Simulation summary

hybrid DFT (HSE06) gives a (110)-oriented surface of monoclinic Rb2TcCl2I4 (#12) (slab thickness = 12.2 Å) (remark: doubtful: the run may have ended in a false, metastable or unconverged electronic or spin state) a calculated band gap of 0.0 eV.
hybrid DFT (HSE06) gives orthorhombic NbRu2Zn (#71) a calculated band gap of 0.0 eV.
DFT (PBEsol) predicts that a (110)-oriented surface of cubic HfFe2Ge (#225) (slab thickness = 16.7 Å) has a calculated band gap of 0.0 eV.
HSE06+D3(BJ) gives a 2D form of trigonal IrSF (#156) (4 layers thick) a calculated band gap of 0.5 eV.
DFT (r2SCAN) gives orthorhombic Al6P2As3Sb (#25) a calculated band gap of 0.9 eV.
DFT (r2SCAN) gives monoclinic Pb4CdSe2Te3 (#8) a calculated band gap of 0.7 eV.
hybrid DFT (HSE06) predicts that a (10-10)-oriented surface of trigonal Cs3F2Cl (#164) (slab thickness = 7.6 Å) has a calculated band gap of 5.6 eV.
r2SCAN+rVV10 gives orthorhombic Ti4Ni2P3 (#38) a calculated band gap of 0.0 eV.
HISS+SOC predicts that a (110)-oriented surface of cubic IrPtSi (#216) (slab thickness = 11.9 Å) has a calculated band gap of 0.0 eV.
sX-LDA gives the (010) surface of MgTiO3 (P-1) (9.7 Å film) a calculated band gap of 4.9 eV. When bulk MgTiO3 (geikielite, R-3) is measured, the band gap is 3.7 eV.
DFT (PBEsol) gives rhombohedral Hf6Zn7 (#166) a calculated band gap of 0.0 eV.
HISS+SOC predicts that a (100)-oriented surface of tetragonal Na4InBr5 (#87) (slab thickness = 14.4 Å) has a calculated band gap of 3.1 eV.